{"formula": "SrZn2As2", "case": "(100) film, about 8 Å thick (on the ordered crystal's own axes), with Bi for the outermost As", "xc": "r²SCAN", "work function [eV]": 3.64}
{"formula": "CaAg4Zn2", "sg": "I4/mmm", "case": "(100) surface, 10.4 Å film", "xc": "r²SCAN", "work function [eV]": 3.98}
{"formula": "Ir₅ZnAl₄(101) surface", "sg": "#123", "case": "thickness t = 11.7 Å", "xc": "r2SCAN+D3(BJ)", "work function [eV]": 4.00}
{"formula": "ZrTiSe2Te2", "case": "neutral Ti-on-Te antisite in a sheet, 36-atom cell", "xc": "r2SCAN-L", "remark": "doubtful", "work function [eV]": 4.64}